With r2SCAN+rVV10, we obtain for a (010)-oriented Sr2CaSb2 surface in Ibam a surface energy per unit area of 0.5 J/m2. Calculations on the (102) surface of SrMo2O4(AsO4)2 in P21/c with r2SCAN+rVV10 yield a surface energy per unit area of 0.7 J/m2. With DFT (r2SCAN), we obtain for a (110)-oriented Tl2Pt2O7 pyrochlore surface a surface energy per unit area of 1.8 J/m2. Calculations on a (10-12)-oriented SrGa(BO3)F2 surface in P-62c with DFT (r2SCAN) yield a surface energy per unit area of 0.8 J/m2. With DFT (r2SCAN), we obtain for a (210)-oriented La2HfO5 surface in Pnma a surface energy per unit area of 0.8 J/m2. Calculations on the (101) surface of Y3RuGe2 in Pnma with DFT (r2SCAN) yield a surface energy per unit area of 1.0 J/m2. Calculations on a (113)-oriented Y2InSn3 surface in Amm2 with DFT (r2SCAN) yield a surface energy per unit area of 0.8 J/m2. Calculations on the (011) surface of Pr2Ga2Ge in Immm with DFT (r2SCAN) yield a surface energy per unit area of 0.6 J/m2. Calculations on the (211) surface of zinc-blende BP in F-43m with DFT (r2SCAN) (remark: may be polar) yield a surface energy per unit area of 2.5 J/m2. With DFT (r2SCAN), we obtain for a (101)-oriented AgMnInTe3 surface in I-42d a surface energy per unit area of 0.5 J/m2. Calculations on a (001)-oriented Sr3MgZn3 surface in Imm2 with DFT (r2SCAN) yield a surface energy per unit area of 0.4 J/m2. With DFT (r2SCAN), we obtain for a (101)-oriented BaPdGa6 surface in P4/mmm a surface energy per unit area of 0.9 J/m2. Calculations on a (331)-oriented YCu4In surface in F-43m with DFT (r2SCAN) yield a surface energy per unit area of 1.6 J/m2. Calculations on a (010)-oriented BaZn2(BO3)2 surface in P212121 with DFT (r2SCAN) yield a surface energy per unit area of 0.7 J/m2. With DFT (r2SCAN), we obtain for a (20-1)-oriented La4Ti5Si4O22 surface in C2/m a surface energy per unit area of 1.4 J/m2. Calculations on a (01-11)-oriented HfTiN surface in P3m1 with DFT (PBEsol) yield a surface energy per unit area of 1.9 J/m2.